Compound & Symmetry & System & Functional & Remark & Result \\
\hline
Ag4Mg3Sc & Im-3m, no. 229 & - & DFT-PBE & - & isotropic shear modulus μ (Hill approximation) 23.47 GPa; E_Hill 62.97 GPa; maximum zone-centre vibrational frequency of the computational cell 232.2 cm-1; E_mix (ref. ScAg and MgAg, both Pm-3m) 48.32 meV per atom; Hill-averaged Poisson ratio 0.341; polycrystalline longitudinal sound velocity 4.047 km/s \\
defect chalcopyrite CdGa2Te4 & I-4 & neutral Ga vacancy (site 2 of 2), 35-atom cell, from the pure elements & DFT-PBEsol & doubtful: it includes the strain energy of another functional's geometry & E_form 2.6 eV \\
BeTiCTe & R3m & (11-20) surface, 10.0 Å film & DFT-PBE & doubtful: the cells may differ in a second way, such as a distortion that only some of them made, so their differences needn't come from the stated change & E_vac − E_VBM 4.4 eV \\
CHf2N & P4/mmm, no. 123 & - & PET-OMAD-S (machine-learned potential) & - & volume per atom 12 A^3/atom \\